Computed values

monoclinic Si2(CN2)N2 (C2), no spin / r²SCAN+rVV10 / V/N: 13 Å³/atom
orthorhombic Gd3CuO6 (Cmc2_1), (110)-oriented surface / DFT-r2SCAN / surface energy per unit area: 1.1 J/m2
CsI4 (P21/c), (001) surface / r²SCAN+rVV10 / surface energy per unit area: 0.2 J/m2
La3CSb (P4/mbm) / DFT-r2SCAN / mass per unit volume: 6.54 g/cm3 / energy above the lowest-energy combination of other phases: 49 meV atom⁻¹ / E_coh per atom: 5.11 eV per atom / total density of states (TDOS) at E_F: 0.73 per eV per atom
monoclinic ordered NiSn0.75Si0.25 (P2_1/m) / DFT-r2SCAN / net magnetization: 0.0 Bohr magnetons per atom
monoclinic Co2V2O7 (P2_1/c) / r²SCAN+U / mass per unit volume: 4.28 g/cm3 / energy above the lowest-energy combination of other phases: -8 meV atom⁻¹
tetragonal ScPdIn2 (I4/mmm) / DFT-r2SCAN / net magnetization: 0.0 Bohr magnetons per atom
monoclinic AlTaO4 (C2/m) / DD-r²SCANH with spin-orbit coupling / calculated E_g: 7.1 eV
trigonal ordered ScSe0.75S0.25 (P-3m1), (10-11)-oriented surface / DFT-r2SCAN / surface energy per unit area: 0.9 J/m2
SrAlGeH (P3m1), (0001) surface / r²SCAN+rVV10 (remark: may be polar) / surface energy per unit area: 0.9 J/m2
orthorhombic ThSc2 (Cmcm) / DFT-r2SCAN / mass per unit volume: 6.49 g/cm3 / energy above the lowest-energy combination of other phases: 68 meV atom⁻¹ / E_coh per atom: 4.60 eV per atom / total density of states (TDOS) at E_F: 1.62 per eV per atom
monoclinic Mg17Al11Si (Cm) / DFT-r2SCAN / V/N: 20 Å³/atom